Cs2Se3V (space group Cmcm); r2SCAN meta-GGA; computed band gap Eg: 0.95 eV